DFT results

[r2SCAN meta-GGA] orthorhombic CaHf2O5 (Cmcm): magnetic moment = 0.0 μB per atom
[r2SCAN meta-GGA] tetragonal Ba2SrLaRu2Nb2O12 (P4_2/nnm): bulk modulus = 182 GPa
[r2SCAN meta-GGA] 2H-CuFeO2 (P63/mmc): calculated least direct gap = 0.74 eV
[r²SCANh] triclinic CuMg23Mo7ReN32 (P1), anion: N: energy of hydrolysis to NH3 = -2.34 eV per H₂O